Calculated properties

Formula; Symmetry; System; Theory; Remark; Result
1T-hafnium(IV) telluride; -; -; rev-vdW-DF2; -; E_f -0.81 eV/atom
AgZn₂GaO₄; I-42m; -; a fit to the RPA's screening (on r2SCAN's bands); -; range-separation parameter of the model dielectric function 1.38 Å⁻¹
Sc3MgCu4; R-3m; -; r2SCAN; -; E_f -0.23 eV/atom
K₂Cu₂GeSe₄; Ibam; -; r2SCAN+rVV10; -; bulk modulus K 34 GPa
Sc₅O₆; C2/m; -; r2SCAN; -; mean atomic volume 11.6 Å³/atom
benitoite-type KCaP₃O₉; -; -; HSE06; -; theoretical smallest direct band-gap energy E_g,dir 7.21 eV
Ba₃La₄O₉; R3; -; HSE06 with spin-orbit coupling where it matters, at 300 K; -; m*_DOS,e (HSE06) 0.56 m0
Cu2HgGeTeS3; Cm; Cr on Cu's site; the study of a defect (r2SCAN, against HSE06's band edges); -; ΔH_f of the defect at E_F = E_VBM + E_g/2 in its most favorable growth limit 1.31 eV
Sc₄Ag₃Zn; P4/mmm; neutral Sc vacancy (V_Sc), Sc-rich; r2SCAN; -; defect formation enthalpy ΔH_f 1.97 eV
Bi₃Ga₅O₁₂; Ia-3d; Ga self-interstitial (Gaᵢ); r2SCAN, against HSE06's band edges; -; distance of the deepest charge transition level from the closer band edge 1.57 eV
hexagonal diyttrium dioxide sulfide; P-3m1; -; the study of doping limits (r2SCAN, against HSE06's band edges); -; "upper limit of the Fermi level under n-type doping, measured down from the CBM -0.64 eV; p-type doping limit above the VBM 0.28 eV"
Ag₂CdSiTe₂S₂; C2; -; r2SCAN+rVV10; -; total magnetic moment per atom 0.00 μB per atom
(321) CsCl-type LaIn surface; -; -; r2SCAN; -; surface energy σ 0.88 J m-2
CdAsP; C2; -; r2SCAN+rVV10; -; mean atomic volume 23.4 Å³/atom
GdCuO3; R-3c; -; r2SCAN+U; -; bulk modulus K 186 GPa
Zr3TiN4; R-3m; interstitial O; r2SCAN; -; "binding energy of a single interstitial O atom 0.62 eV; change in cell volume induced by one extra oxygen atom 11.2 Å³; change in total cell magnetisation on addition of one oxygen atom 0.00 μ_B"
(321) T1-pentamolybdenum trisilicide surface; -; -; r2SCAN; -; surface energy σ 2.57 J m-2
ordered YSe₀.₂₅S₀.₇₅; P6₃/mmc; -; r2SCAN; -; bulk modulus K 94 GPa
(001) Pb₃Ti₂O₇ surface; I4/mmm; -; band alignment in G0W0 (on r2SCAN's bands); the crystal distorts in a learned potential; "G0W0 ionization potential 5.40 eV; EA (G0W0) 2.57 eV; G0W0 hole injection barrier from silicon at the most stable surface -0.53 eV; G₀W₀ limiting barrier height for carriers from silicon -0.53 eV; G0W0 electron injection barrier from Si at the most stable facet 2.05 eV"
HfGeSe₃; Pnma; -; G0W0 from r2SCAN (with r2SCAN's spin-orbit coupling added); -; theoretical energy difference between the lowest direct and fundamental quasiparticle gaps (G₀W₀ including spin–orbit coupling) 0.00 eV
(10-11) PN₅S₃F₂ surface; R3m; -; r2SCAN+rVV10; -; surface energy σ 0.16 J m-2
ordered Mg₀.₅Hg₀.₅O; R-3m; -; r2SCAN; -; "shallow-donor binding energy in the hydrogenic effective-mass approximation 116.1 meV; a_B* of a hydrogen-like donor 7.5 angstrom; ε_static (point-charge screening) 8.1"
CsCl-type LuZn; -; -; r2SCAN; -; "crystallographic density D_x 9.63 g/cc; energy relative to competing phases -66 meV per atom; energy of cohesion 3.28 eV/atom; density of states at the Fermi energy 0.63 per eV per atom"
TiNb2C2; R-3m; -; r2SCAN; -; "fully quasi-harmonic mean linear thermal expansivity at T = 300 K computed with r2SCAN 5.2 ppm/K; proportion of the positive part of the thermal expansion coefficient α at 300 K cancelled by phonons with Grüneisen parameter γ < 0, from the r2SCAN functional 0.00 %"